Simulation summary

Compound; Case; Method; Remark; Result
AsH3 on clean Ru(0001); coverage 0.99 per nm², intact; r2SCAN+rVV10; "this method missed its lab check; at best metastable, as a reacted form is lower in r2SCAN+rVV10"; adsorption energy (negative if bound) -1.46 eV
atomic F adsorbed on Mo(321) precovered with 10.8 F per nm²; 1.11 nm² cell; optB88-vdW//rev-vdW-DF2; the same calculation in rev-vdW-DF2 missed its lab check on clean surfaces; "adsorption energy E_ads (negative = bound) -4.56 eV; change in adsorption energy relative to the clean surface (positive = weaker binding) 1.23 eV"
aniline adsorbed on hydroxylated α-Al2O3(0001), with 15.3 bridging OH per nm²; coverage 0.73 per nm², intact; ωB97M-V//r2SCAN+rVV10; not checked against measurements; adsorption energy (negative if bound) -0.78 eV
H2O2 on fluorinated monoclinic HfO2(-111) with 18.3 F/nm²; coverage 0.76 per nm², intact; ωB97M-V//r2SCAN+rVV10; "not checked against measurements; the surface is metastable, as it has a lower form; a bond of the surface opens"; adsorption energy (negative if bound) -1.05 eV